DFT results

ordered In0.8Al0.2As0.6Sb0.4 [R3m, rhombohedral], +0.75% biaxial strain parallel to (0001)
functional: r2SCAN
volume per atom: 30.3 Å³ per atom